Simulation summary

| Formula | Symmetry | Theory | Remark | Result |
|---|---|---|---|---|
| P6 Pt4 Sr1 | C2/c | HSE06+SOC | - | 600 K intrinsic carrier concentration 2.1e+16 per cm³; 900 K intrinsic carrier concentration 6.4e+17 per cm³ |
| rhombohedral boron carbide | R$\bar{3}$m | r2SCAN+SOC | - | 900 K intrinsic carrier concentration 9.9e+15 per cm³ |
| C1 Dy3 In1 | Pm$\bar{3}$m | HSE06 | - | 300 K intrinsic carrier concentration 7.6e+19 per cm³; 600 K intrinsic carrier concentration 1.1e+20 per cm³; 900 K intrinsic carrier concentration 1.8e+20 per cm³ |
| Mg2 N4 Nb1 Sc1 | P2/m | HSE06+SOC | - | 600 K intrinsic carrier concentration 1.2e+15 per cm³; 900 K intrinsic carrier concentration 8.9e+16 per cm³ |
| Mo3 Te3 Tl1 | P6$_{3}$/m | HSE06+SOC | - | 300 K intrinsic carrier concentration 4.8e+19 per cm³; 600 K intrinsic carrier concentration 6.8e+19 per cm³; 900 K intrinsic carrier concentration 1e+20 per cm³ |
| Cd1 Na1 Sb1 | Pnma | HSE06+SOC | - | 300 K intrinsic carrier concentration 1.1e+15 per cm³; 600 K intrinsic carrier concentration 2.8e+17 per cm³; 900 K intrinsic carrier concentration 2.6e+18 per cm³ |
| InAlP2 | P-4m2 | r2SCAN+SOC | - | 900 K intrinsic carrier concentration 6.9e+14 per cm³ |
| As | Cmce | r2SCAN+SOC | The undoped crystal's own electrons and holes change the coefficient by 10 μV/K or more up to 10¹⁹ per cm³ at 300 K, up to 10¹⁹ at 600 K and up to 10²⁰ at 900 K, and the second set's often at heavier doping and lower temperature too. Those values, of which some even have their sign reversed, hang on the gap, and on giving electrons and holes the same relaxation time. r2SCAN usually makes a gap too narrow. HSE06 gives these bands a gap of 0.28 eV | 300 K intrinsic carrier concentration 1.7e+18 per cm³; 600 K intrinsic carrier concentration 8.2e+18 per cm³; 900 K intrinsic carrier concentration 2.1e+19 per cm³ |
| Al2 As1 Sb1 | P$\bar{4}$m2 | HSE06+SOC | - | 600 K intrinsic carrier concentration 2e+14 per cm³; 900 K intrinsic carrier concentration 1.9e+16 per cm³ |
| indium monosulfide (InS) | R$\bar{3}$m | HSE06+SOC | - | 900 K intrinsic carrier concentration 1.2e+15 per cm³ |
| HgGeSe | Pmn21 | HSE06+SOC | - | 300 K intrinsic carrier concentration 4.1e+15 per cm³; 600 K intrinsic carrier concentration 8.1e+17 per cm³; 900 K intrinsic carrier concentration 6.1e+18 per cm³ |
| Hg1 Mg2 Se3 | Cc | r2SCAN+SOC | - | 900 K intrinsic carrier concentration 1.4e+15 per cm³ |
| Ta3Ru5B2 | P4/mbm | HSE06+SOC | - | 300 K intrinsic carrier concentration 5.2e+21 per cm³; 600 K intrinsic carrier concentration 5.2e+21 per cm³; 900 K intrinsic carrier concentration 5.2e+21 per cm³ |
| Al2SbP | P-4m2 | r2SCAN+SOC | The undoped crystal's own electrons and holes change the coefficient by 10 μV/K or more up to 10¹⁸ per cm³ at 900 K, and the second set's often at heavier doping and lower temperature too. Those values hang on the gap, and on giving electrons and holes the same relaxation time. r2SCAN usually makes a gap too narrow. HSE06 gives these bands a gap of 1.05 eV | 600 K intrinsic carrier concentration 1e+16 per cm³; 900 K intrinsic carrier concentration 3.1e+17 per cm³ |
| Ag2 Ge1 Hg1 S1 Te3 | Cm | r2SCAN+SOC | The undoped crystal's own electrons and holes change the coefficient by 10 μV/K or more up to 10¹⁹ per cm³ at 600 K and up to 10²⁰ at 900 K, and the second set's often at heavier doping and lower temperature too. Those values, of which some even have their sign reversed, hang on the gap, and on giving electrons and holes the same relaxation time. r2SCAN usually makes a gap too narrow. HSE06 gives these bands a gap of 0.62 eV | 300 K intrinsic carrier concentration 1.9e+16 per cm³; 600 K intrinsic carrier concentration 1.2e+18 per cm³; 900 K intrinsic carrier concentration 8.2e+18 per cm³ |
| CaZnSi | P63/mmc | HSE06+SOC | - | 300 K intrinsic carrier concentration 1.1e+20 per cm³; 600 K intrinsic carrier concentration 1.5e+20 per cm³; 900 K intrinsic carrier concentration 2e+20 per cm³ |
| As3 Be2 P1 Si2 | C2 | HSE06+SOC | - | 900 K intrinsic carrier concentration 4.6e+15 per cm³ |
| MgHgSn2P4 | I-4 | HSE06+SOC | - | 900 K intrinsic carrier concentration 6e+15 per cm³ |
| SrAgScS3 | P21/m | HSE06+SOC | - | 900 K intrinsic carrier concentration 3.8e+15 per cm³ |
| Ag1 Cu1 Si1 Te4 Zn1 | I$\bar{4}$ | r2SCAN+SOC | The undoped crystal's own electrons and holes change the coefficient by 10 μV/K or more up to 10¹⁹ per cm³ at 600 K and up to 10¹⁹ at 900 K, and the second set's often at heavier doping and lower temperature too. Those values, of which some even have their sign reversed, hang on the gap, and on giving electrons and holes the same relaxation time. r2SCAN usually makes a gap too narrow. HSE06 gives these bands a gap of 0.79 eV | 300 K intrinsic carrier concentration 7.8e+15 per cm³; 600 K intrinsic carrier concentration 8.1e+17 per cm³; 900 K intrinsic carrier concentration 5.6e+18 per cm³ |
| Cu1 La1 Mg1 Se3 | P2$_{1}$/m | r2SCAN+SOC | The undoped crystal's own electrons and holes change the coefficient by 10 μV/K or more up to 10¹⁸ per cm³ at 900 K, and the second set's often at heavier doping and lower temperature too. Those values hang on the gap, and on giving electrons and holes the same relaxation time. r2SCAN usually makes a gap too narrow. HSE06 gives these bands a gap of 1.49 eV | 600 K intrinsic carrier concentration 6.3e+15 per cm³; 900 K intrinsic carrier concentration 2.9e+17 per cm³ |
| Co1 P1 Sb1 | P2$_{1}$/c | HSE06+SOC | - | 300 K intrinsic carrier concentration 8.3e+16 per cm³; 600 K intrinsic carrier concentration 3.8e+18 per cm³; 900 K intrinsic carrier concentration 2e+19 per cm³ |
| BiCuSe2 | Pnma | r2SCAN+SOC | The undoped crystal's own electrons and holes change the coefficient by 10 μV/K or more up to 10¹⁹ per cm³ at 600 K and up to 10²⁰ at 900 K, and the second set's often at heavier doping and lower temperature too. Those values, of which some even have their sign reversed, hang on the gap, and on giving electrons and holes the same relaxation time. r2SCAN usually makes a gap too narrow. HSE06 gives these bands a gap of 0.75 eV | 300 K intrinsic carrier concentration 4.3e+16 per cm³; 600 K intrinsic carrier concentration 6e+18 per cm³; 900 K intrinsic carrier concentration 4.1e+19 per cm³ |
| Al2 Ca1 Te4 | P4/nbm | HSE06+SOC | - | 900 K intrinsic carrier concentration 6.3e+14 per cm³ |
| Cl6 Pb2 Pd1 | P2$_{1}$/c | r2SCAN+SOC | - | 900 K intrinsic carrier concentration 9.2e+16 per cm³ |
| N2 Sc1 Y1 | R$\bar{3}$m | HSE06+SOC | - | 600 K intrinsic carrier concentration 4.9e+15 per cm³; 900 K intrinsic carrier concentration 2.1e+17 per cm³ |
| Cu2 Mg1 S1 Se3 Si1 | Cm | r2SCAN+SOC | - | 900 K intrinsic carrier concentration 7.7e+15 per cm³ |
| chalcopyrite magnesium silicon phosphide | - | r2SCAN+SOC | - | 900 K intrinsic carrier concentration 2.6e+15 per cm³ |
| platinum disulfide (PtS$_{2}$) | R$\bar{3}$m | r2SCAN+SOC | The undoped crystal's own electrons and holes change the coefficient by 10 μV/K or more up to 10¹⁸ per cm³ at 900 K, and the second set's often at heavier doping and lower temperature too. Those values hang on the gap, and on giving electrons and holes the same relaxation time. r2SCAN usually makes a gap too narrow. HSE06 gives these bands a gap of 1.77 eV | 600 K intrinsic carrier concentration 4.3e+15 per cm³; 900 K intrinsic carrier concentration 3.9e+17 per cm³ |
| BaBi2O5 | Cmcm | HSE06+SOC | - | 300 K intrinsic carrier concentration 1.3e+19 per cm³; 600 K intrinsic carrier concentration 4.6e+19 per cm³; 900 K intrinsic carrier concentration 1.1e+20 per cm³ |
| P3 Rb1 Zn4 | P4/mmm | r2SCAN+SOC | The undoped crystal's own electrons and holes change the coefficient by 10 μV/K or more up to 10¹⁹ per cm³ at 600 K and up to 10²⁰ at 900 K, and the second set's often at heavier doping and lower temperature too. Those values, of which some even have their sign reversed, hang on the gap, and on giving electrons and holes the same relaxation time. r2SCAN usually makes a gap too narrow. HSE06 gives these bands a gap of 0.96 eV | 300 K intrinsic carrier concentration 3.6e+15 per cm³; 600 K intrinsic carrier concentration 9.2e+17 per cm³; 900 K intrinsic carrier concentration 7e+18 per cm³ |
| BaAgScSe2S | Cmcm | HSE06+SOC | - | 900 K intrinsic carrier concentration 9.2e+14 per cm³ |